When Pd2Ti3 (No. 139) is calculated with PBEsol+SOC, the density of electronic states g(E) within roughly 0.2 eV on either side of the Fermi level is 1.194 states/eV per atom.
When AgTiZr (No. 107) is calculated with TM, the density of electronic states g(E) within roughly 0.2 eV on either side of the Fermi level is 0.658 states/eV per atom and the mean Fermi velocity ⟨v_F⟩ is 3.301 10⁵ m/s.
We ran DFT (r2SCAN) on Mo2NbSi6 (No. 21) (-1% equibiaxial strain in (001)) and found that its density of electronic states g(E) within roughly 0.2 eV on either side of the Fermi level is 0.271 states/eV per atom, its elastic strain energy is 3.890 meV/atom and its avg. in-plane stress (+ = tension) is -4.645 GPa.
When AuCa2 (No. 64) (+1% uniaxial deformation along [100], cell otherwise fixed) is calculated with rMS-RPBEl, the density of electronic states g(E) within roughly 0.2 eV on either side of the Fermi level is 0.761 states/eV per atom.
We ran r2SCAN+rVV10 on Au5Mn (No. 189) (sheared by +4.5% between the [0001] and [1-100] axes) and found that its density of electronic states g(E) within roughly 0.2 eV on either side of the Fermi level is 0.334 states/eV per atom, its spin polarisation in the vicinity of the Fermi level is -19.87 %, its largest local magnetic moment (spin contribution) is 4.398 Bohr magnetons, its elastic strain energy is 2.995 meV/atom and its shearing stress is 1.297 GPa.
When ZrTa3C4 (No. 187) is calculated with rSCAN, the density of electronic states g(E) within roughly 0.2 eV on either side of the Fermi level is 0.390 states/eV per atom.
When CaMg6Sc (P-6m2) is calculated with DFT (LDA), the density of electronic states g(E) within roughly 0.2 eV on either side of the Fermi level is 0.747 states/eV per atom.
When CoMn (No. 221) is calculated with optB88-vdW, the density of electronic states g(E) within roughly 0.2 eV on either side of the Fermi level is 0.903 states/eV per atom, the mean Fermi velocity ⟨v_F⟩ is 3.299 10⁵ m/s, the spin polarisation in the vicinity of the Fermi level is 79.76 % and the largest local magnetic moment (spin contribution) is 2.797 Bohr magnetons.
We ran OFR2 on L12 Ir3Nb (uniaxial strain ε = +1% along [110]) and found that its density of electronic states g(E) within roughly 0.2 eV on either side of the Fermi level is 0.384 states/eV per atom, its mean Fermi velocity ⟨v_F⟩ is 6.202 10⁵ m/s, its elastic strain energy is 2.406 meV/atom and its axial stress under uniaxial loading (tensile positive) is 5.380 GPa.
We ran DFT (r2SCAN) on W2NiCoAs4 (No. 164) (lattice fixed to that of CoNiW2P4) and found that its density of electronic states g(E) within roughly 0.2 eV on either side of the Fermi level is 0.285 states/eV per atom.
We ran HSEsol on PtCuCaSi2 (No. 119) (+2.4% biaxial strain parallel to (001), zero out-of-plane strain) and found that its density of electronic states g(E) within roughly 0.2 eV on either side of the Fermi level is 0.343 states/eV per atom, its elastic strain energy is 14.17 meV/atom and its avg. in-plane stress (+ = tension) is 5.542 GPa.
We ran hybrid DFT (HSE06) on Ta2TiIr (Fm-3m) and found that its density of electronic states g(E) within roughly 0.2 eV on either side of the Fermi level is 0.559 states/eV per atom, its mean Fermi velocity ⟨v_F⟩ is 4.583 10⁵ m/s, its G_H is 70.80 GPa, its Young's modulus E in the Hill approximation is 193.3 GPa, its c11 is 348.1 GPa and its c12 is 184.4 GPa.
We ran DFT (r2SCAN) on NiRh2Hf (No. 123) and found that its density of electronic states g(E) within roughly 0.2 eV on either side of the Fermi level is 0.952 states/eV per atom and its mean Fermi velocity ⟨v_F⟩ is 3.314 10⁵ m/s.
When Rh3RuMo2Si2 (No. 107) (uniaxial strain ε = -0.8% along [110]) is calculated with v2-sregTM, the density of electronic states g(E) within roughly 0.2 eV on either side of the Fermi level is 0.468 states/eV per atom.
We ran DFT (r2SCAN) on Pb2Mg4BaSi (No. 123) and found that its density of electronic states g(E) within roughly 0.2 eV on either side of the Fermi level is 0.238 states/eV per atom.
When PtAl4Sn (P4/mmm) (on the lattice of PtAl4Ge) is calculated with DFT (r2SCAN), the density of electronic states g(E) within roughly 0.2 eV on either side of the Fermi level is 0.194 states/eV per atom, the isotropically averaged Drude plasma energy is 4.054 eV, the ab-plane unscreened plasma frequency is 4.059 eV, the bare c-axis plasma frequency ω_p,c is 4.045 eV, the ρ × λ (directional average) is 26.45 10⁻¹⁶ Ω m² and the product of resistivity and electron mean free path in the ab plane is 26.44 10⁻¹⁶ Ω m².